Calculated properties

With optB88-vdW//rev-vdW-DF2, we obtain for the reaction Ni(CH3CH(CH3)NC(CH3)NC(CH3)CH3)(iPr-amd)* → Ni(iPr-amd)* + CH3CH(CH3)NC(CH3)NC(CH3)CH3* on Al-terminated Ni2Al3(10-11) (iPr-amd: N,N'-diisopropylacetamidinate) (remark: this method puts whole depositions too far uphill) a reaction energy (each species adsorbed separately) of -1.29 eV.